rutile TiO2 in P42/mnm, Ir on Ti's site, net spin 2 μB at charge +1 and 1 μB at charge 0 | HSE (remark: depends on the cell's size; such values missed their lab check) | PL band width W(0 K) for electron capture by the +1 state: 0.43 eV
rutile germanium dioxide, point defect Hg_Ge, net spin 0 μB at charge +2 and 1 μB at charge +1 | HISS (remark: such values missed their lab check) | PL band width W(0 K) for electron capture by the +2 state: 0.67 eV
gallium nitride (GaN), B_Ga–v_N complex, net spin 0 μB at charge +3 and 1 μB at charge +2 | r²SCAN (remark: one charge is never the lowest (negative U); such values missed their lab check) | PL band width W(0 K) for electron capture by the +3 state: 0.40 eV
magnesium oxide (MgO), point defect Zr_Mg, net spin 0 μB at charge +2 and 1 μB at charge +1 | r²SCAN (remark: such values missed their lab check) | photoluminescence linewidth at 0 K for recombination of a valence-band hole with the defect in charge state +1: 0.73 eV